low-cristobalite SiO₂(101) (single-silanol coverage: 4.9 nm⁻²), band of the Si-O stretch of OH bonded to Si (mixed with the motion of the slab's own bonds; bend of OH bonded to Si; the higher in wavenumber of 2 such; one mode per cell), simulation cell of 1.6 nm² by HSE06-D3(BJ) -> mean bond length ⟨r⟩ of the stretching bonds 1.626 angstrom
elementary step CH₃CH₂CH₂CH₃* + * → CH₃CH₂CH₂CH₂* + H* on Mo(110) by rev-vdW-DF2 (remark: this method missed its lab check) -> forward barrier E_a,fwd, referenced to the adsorbed reactant 0.71 eV, transition-state energy relative to the gas-phase reactant 0.23 eV
aqueous conversion of [Zr(C2O4)(OH)3(H2O)]⁻ (distorted octahedral, singlet, ligand bound by 2 carboxyl O) to [Zr(C2O4)(OH)3]⁻ (trigonal bipyramidal, singlet, ligand bound by 2 carboxyl O), balanced by liquid water; ligand, in any protonation state: oxalate by PBE0-D3(BJ)/SMD//B3LYP-D4 with no outer waters (remark: not checked against measurements) -> standard Gibbs free energy change at 25 °C 8.8 kJ mol⁻¹
F on O's site in amorphous In-Ga-Zn oxide (In:Ga:Zn = 2:1:3), at an O site originally bonded to Zn at 1.98 Å, Zn at 2.08 Å, In at 2.17 Å, In at 2.22 Å by HISS (remark: a learned potential made the glass; not checked against measurements; one site in one model) -> energy of the oxygen vacancy filling reaction with half a molecule of F₂ (defect charge 0 unfilled and +1 filled, Fermi level at the conduction band minimum, negative if favoured) -5.05 eV, energy of the oxygen vacancy filling reaction with half a molecule of F₂ (defect charge +2 unfilled and +1 filled, Fermi level at the conduction band minimum, negative if favoured) -5.39 eV
Ruddlesden-Popper Ca3Sn2O7, stress-free, space group Cmc21, the ideal Ruddlesden-Popper cell's axes a ≤ b, single domain at 0 K and fixed strain by r2SCAN+rVV10 with PBEsol's Born charges and ε∞ (remark: not checked against measurements) -> static dielectric constant ε_0 in the a direction 13.7, total (electronic + ionic) dielectric constant along b 13.7, static dielectric constant along c 13.4
amorphous indium zinc oxide with an atomic In:Zn ratio of 1:1, O atom (bonded to 1 In and 3 Zn; 2.71 Å from the defect) at an O vacancy (charge +2; the missing O was bonded to 3 In; nearest metals In at 1.9 Å, In at 2.1 Å, In at 2.6 Å, Zn at 2.9 Å and Zn at 3.3 Å) by HSE06 on r2SCAN geometries (remark: such values missed their lab check; a learned potential made the glass) -> ¹⁷O NMR quadrupolar coupling parameter C_Q -2.07 MHz
adsorbed Si₃H₈ on the Ru/Si-terminated (110) surface of CsCl-type RuSi by rev-vdW-DF2 (remark: this method missed its lab check; an adsorbate has partly split) -> chemisorption or physisorption energy (negative if bound) -3.86 eV, ΔE_f [SiH₄(g)/H₂(g) reference] -3.71 eV
atomic phosphorus adsorbed as a layer on Co(0001), A = 0.85 nm² by optB88-vdW//rev-vdW-DF2 (remark: not checked against measurements) -> adsorbate formation energy averaged over the layer, 1.2 nm⁻², with chemical potentials set by PH₃(g) and H₂(g) -1.47 eV, adsorbate formation energy averaged over the layer, 4.7 nm⁻², with chemical potentials set by PH₃(g) and H₂(g) -1.47 eV, adsorbate formation energy averaged over the layer, 7.1 nm⁻², with chemical potentials set by PH₃(g) and H₂(g) -1.36 eV, adsorbate formation energy averaged over the layer, 9.4 nm⁻², with chemical potentials set by PH₃(g) and H₂(g) -1.28 eV, adsorbate formation energy averaged over the layer, 10.6 nm⁻², with chemical potentials set by PH₃(g) and H₂(g) -1.23 eV, adsorbate formation energy averaged over the layer, 11.8 nm⁻², with chemical potentials set by PH₃(g) and H₂(g) -1.18 eV
amorphous phase of In-Ga-Zn-O with 4:2:3 cation stoichiometry, O atom (neighbours Zn at 1.87 Å (which has 4 O), Zn at 1.99 Å (4 O), In at 2.03 Å (4 O)), quenched, defect-free, sample ID 3, 1 eV broadening applied, energy calibrant: measured ZnO peak by r2SCAN with half a core hole (remark: not checked against measurements; a learned potential made the glass) -> σ_peak (O K-edge absorption, 1st of 3 peaks) 0.93 Mb, oxygen K-edge photoabsorption cross section at peak 2 of 3 0.91 Mb, O K-edge XAS peak height (absolute cross section, 3rd of 3 peaks) 0.48 Mb
O-deficient site (V_O) with added S close to the a-HfO₂/a-In₃GaZn₂O₈ interface, depth in a-HfO₂ = 0.1 Å, relative to interface 1 by HSE06 hybrid DFT (remark: one site in one model) -> total spin magnetization in charge state 0 0.00 μB, shortest bond length of the S atom, to Zn, charge state 0 2.218 angstrom, IAO-based partial atomic charge on S at total charge 0 -0.76 e
aqueous etching reaction in which HF acts with H₃PO₄ to split the Si–N bond of Si(NH₂)₂(OH)-NHSiH₃ (a model cluster for Si3N4), 3 more waters included explicitly, 1 mol dm⁻³ etchant with its components already associated, proceeds associatively by ωB97M-V/SMD//B3LYP-D4 (remark: this method missed its lab check; in ωB97M-V/SMD it lies below a neighboring minimum, so is no barrier from that side) -> Gibbs free energy of TS3 (2 H transfers) relative to the separated reactants at 25 °C -72.9 kJ mol⁻¹
amorphous InGaZnO₄ quenched at 3 K/ps, O atom (bonded to 1 In and 3 Zn at 1.89 to 2.47 Å), melt-quench model no. 3, without defects by r2SCAN meta-GGA (remark: such values missed their lab check; a learned potential made the glass) -> ¹⁷O NMR quadrupolar coupling parameter C_Q 2.50 MHz, quadrupole asymmetry parameter η 0.21
reaction Ru(Cp)* + O* → Ru(cyclo[CCHCHCHCH])* + OH* on Ru(0001) by RPBE//rev-vdW-DF2 -> activation energy relative to the separately adsorbed reactants 2.13 eV
SiH3(NMe2) adsorbed on hydroxylated rutile SnO2(110), with 4.7 terminal OH and 4.7 bridging OH per nm², 0.78 intact molecules per nm² by r2SCAN+rVV10 -> closest H···N hydrogen-bonding contact, surface O-H as donor 1.45 angstrom, largest Δr(Si–N) upon adsorption 0.052 angstrom, largest Δr(C–N) upon adsorption 0.027 angstrom
layered hexagonal (held flat) Zn0.67Mg0.33O with Y on 8.33% of the cation sites and compensating vacancies on 4.17% of the cation sites, stress-free, one quasi-random Zn26Mg16Y4O48 cell by r2SCAN meta-GGA (remark: not checked against measurements) -> energy above the wurtzite phase 49.2 meV per formula unit
H-terminated Si(111) (initially one H per surface Si) with 5.2 H atoms per nm² replaced by F, recoil ejection of SiF from the surface, T = 0 K, supercell area 1.15 nm², outward normal recoil of the whole SiF species, with its Si atom 1.62 Å deeper than the topmost atom and 3 Si–Si bonds to the surface by HSE06 on r2SCAN geometries (remark: the same calculation in r2SCAN missed its lab check on differences between elements' cohesive energies) -> single-point removal energy of neutral SiF with no geometry optimization 6.30 eV
attack of aqueous F⁻ on the oxide of SiGe (modeled by the Ge(OH)₂F-OSiH₃ cluster) with rupture of the Ge–O bond, 3 additional explicit water molecules, 1 M etchant, associative mechanism by ωB97M-V/SMD//B3LYP-D4 (remark: this method missed its lab check) -> ΔG‡(25 °C, largest rise from reactants or any earlier minimum) 55.5 kJ mol⁻¹, common logarithm of the transition-state theory (TST) rate per bond per second in 1 molar etchant at 25 °C 3.1, Eyring log(k_2/M⁻¹ s⁻¹) per bond at 25 °C and infinite dilution 7.2
the reaction Rh(CH2CHCHCH2)* + O* → Rh(CH2CHCCH2)* + OH* on Rh(111) by harmonic transition-state theory on rev-vdW-DF2 (remark: this method missed its lab check on barriers) -> log10 k_fwd (s⁻¹ per site, unit coverages) at 200 °C 0.5, log10 k_fwd (s⁻¹ per site, unit coverages) at 300 °C 2.7, log10 k_fwd (s⁻¹ per site, unit coverages) at 400 °C 4.2, log10 of the reverse rate coefficient in s⁻¹ per surface site at 300 °C, for unit coverages of the reacting species 3.5
hydroxyl-terminated anatase TiO₂(001) (4.7 μ1-OH nm⁻²) after HCl adsorption at 6.2 nm⁻², removal of one surface atom as TiCl4(g), cell area 1.28 nm² by r2SCAN+rVV10 (remark: not checked against measurements; an upper bound) -> energy cost of removal at the easiest site found, with any ligands abstracted from the surface 2.84 eV
orthorhombic Pca2_1 ZrO₂:La (6.25% of cation sites) with compensating vacancies on 1.56% and additional uncompensated vacancies on 1.56% of the O sites, stress-free, one Zr₃₀La₂O₆₂ SQS, monodomain, 1 = long axis, 3 = polarization direction with fluorite as the nonpolar reference by r2SCAN+rVV10 (remark: not checked against measurements; the gap is narrow, which makes responses unsure) -> stiffness matrix element C44 83 GPa, stiffness matrix element C55 77 GPa, stiffness matrix element C66 106 GPa
(111)-oriented TiN with O on every N site of the next growth layer and H attached to one of every three such O atoms, Mo atom (bonded to H and 5 Cl, and to Ti of the surface) of intact adsorbed MoCl5, areal coverage of 1.08 per square nanometer by r2SCAN ΔSCF on r2SCAN+rVV10 geometries (remark: not checked against measurements; an idealized termination; may be in another magnetic state; a bond of the surface opens; less sure for a transition metal in a compound) -> Mo 3d5/2 binding energy plus the adsorbate-free surface's work function minus the 3d5/2 binding energy of Mo bonded to 6 C in gaseous molybdenum hexacarbonyl -3.15 eV, initial-state part of the Mo 3d5/2 shift (relative to Mo bonded to 6 C in gaseous hexacarbonylmolybdenum, after adding the adsorbate-free surface's work function) 0.46 eV, final-state (screening) part of the Mo 3d5/2 shift (relative to Mo bonded to 6 C in gaseous hexacarbonylmolybdenum, after adding the adsorbate-free surface's work function) -3.61 eV
the gas-phase reaction Ti(MeCp)Et3 → Ti(MeCp)HEt2 + C2H4 by ωB97M-V//PBE0-D3(BJ) (remark: not checked against measurements) -> reaction enthalpy at 298 K 119.7 kJ mol⁻¹, G(products) − G(reactants) at 298 K and 1 bar 77 kJ mol⁻¹, G(products) − G(reactants) at 500 K and 1 bar 46 kJ mol⁻¹, G(products) − G(reactants) at 700 K and 1 bar 16 kJ mol⁻¹
gas-phase reaction InCl3 + HF → InFCl2 + HCl by PBE0-D3(BJ) (remark: not checked against measurements) -> reaction enthalpy at 298 K 58.8 kJ mol⁻¹, reaction entropy at 298 K and 1 bar 13 J/(mol K)
polar Pca2₁ ZrO₂ containing Mn on 6.25% of cation sites together with compensating O-site vacancies on 3.12% of O sites, relaxed lattice parameters and positions (zero stress), one Zr₃₀Mn₂O₆₂ SQS, no configurational averaging by DFT-LDA (remark: not checked against measurements) -> bulk modulus (Voigt–Reuss–Hill average) 208 GPa, Hill shear modulus, G_H 94 GPa